DFT results

rev-vdW-DF2 run on COSe in R3m finished: bulk modulus K = 6 GPa
DFT-PBEsol run on CdZn3Se4 in I-42m finished: bulk modulus K = 62 GPa
PET-MAD-S 1.6 (machine-learned potential) run on La2Rh3Zn in R-3m finished: bulk modulus K = 109 GPa
PET-MAD-S 1.6 (machine-learned potential) run on Ag2ZnBr2I2 in P1 finished: bulk modulus K = 16 GPa
MACE-MPA-0 (machine-learned potential) run on Cs3NbO8 in I-42m finished: bulk modulus K = 31 GPa
PET-OMAD-S (machine-learned potential) run on NaLiV2S4 in P-3m1 finished: bulk modulus K = 83 GPa
PET-OMat-S (machine-learned potential) run on PdCo2PtGe2 in P3m1 finished: bulk modulus K = 135 GPa
MACE-MPA-0 (machine-learned potential) run on CoPt12Rh3 in P4/mmm finished: bulk modulus K = 249 GPa